First-principles data

Calculations on rhombohedral Ca<sub>3</sub>(AsO<sub>4</sub>)<sub>2</sub> (R-3c) with r2SCAN yield an energy of formation of -2.46 eV/atom. As measured, Ca3(AsO4)2 (R3c) has a formation enthalpy of -3330.5 kJ/mol (298 K).

With r2SCAN, we obtain for monoclinic BaIr<sub>2</sub>S<sub>4</sub> (P2<sub>1</sub>/m) an energy of formation of -1.04 eV/atom.

Calculations on tetragonal CsTaWN<sub>4</sub> (I-4) with r2SCAN+rVV10 yield an energy of formation of -0.86 eV/atom.

With r2SCAN, we obtain for monoclinic MnAu<sub>5</sub>In (Cm) an energy of formation of -0.20 eV/atom.

With r2SCAN, we obtain for tetragonal PdSi<sub>9</sub> (I-4m2) an energy of formation of -0.07 eV/atom.

Calculations on Mg2SnSe4 (I4/mmm) with r2SCAN+rVV10 yield an energy of formation of -0.90 eV/atom.

With PBEsol, we obtain for tetragonal LiTa<sub>2</sub>Ru<sub>3</sub> (P4/mmm) an energy of formation of -0.27 eV/atom.

With r2SCAN, we obtain for rhombohedral Fe<sub>3</sub>NiSi<sub>4</sub> (R3) an energy of formation of -0.34 eV/atom.

Calculations on tetragonal CrO(PO<sub>4</sub>) (P4/n) with SCAN yield an energy of formation of -2.14 eV/atom.

Calculations on KMnW2O8 (P-1) with r2SCAN+U yield an energy of formation of -2.21 eV/atom.

Calculations on K3Sr16Sm5SbAsS22 (P1) with r2SCAN+rVV10 yield an energy of formation of -2.31 eV/atom.

With r2SCAN, we obtain for tetragonal AgGaO<sub>2</sub> (P-4m2) an energy of formation of -1.31 eV/atom.